Crystal; Space group; Theory; Incompressibility [GPa]
ScZr2Sb; Cmcm, no. 63; r2SCAN+rVV10; 88
CuZr4Se8; F-43m; r2SCAN meta-GGA; 57
Bi7Cu16NbO32; C2; r2SCAN+U; 157
Zr3BeO; Cmcm; r2SCAN meta-GGA; 140
Tb2MgGe2; P4/mbm, no. 127; r2SCAN meta-GGA; 79
AgPN2; I-42d, no. 122; r2SCAN+rVV10; 204
PdSbAs; P213; r2SCAN meta-GGA; 108
Nb3SiTe6; Pnma; r2SCAN+rVV10; 40
Sc2ZnO; R-3m, no. 166; r2SCAN meta-GGA; 110
Ba2CrSbO6; P63/mmc; r2SCAN meta-GGA; 140
AcAl3; P63/mmc, no. 194; r2SCAN meta-GGA; 62
GaPb2Sb; I-42d, no. 122; r2SCAN+rVV10; 38
Zr5Sn3Si; P63/mcm, no. 193; r2SCAN meta-GGA; 117
Co8GaO4(PO4)3F4; P1, no. 1; r2SCAN+U; 130
TiGe16Si15S48; P1, no. 1; r2SCAN+D4; 19
Ba3Al5; P63/mmc, no. 194; r2SCAN meta-GGA; 33